First-principles data

Formula	Symmetry	Theory	Remark	Energy of mixing from Cd2P3Cl and Cd2P3I in the C2/c structure [meV/atom]
Cd4P6ICl	C2	PBEsol+D3(BJ)	doubtful: it includes the strain energy of another functional's geometry	4.592